wurtzite GaN (space group P63mc), Mn on Ga's site next to a vacancy of N, charge +1, spin 2, about Cs symmetry by HSE06 → sum of Ga atomic spin populations 0.14 electrons, sum of Mn atomic spin populations 3.88 electrons, sum of N atomic spin populations -0.02 electrons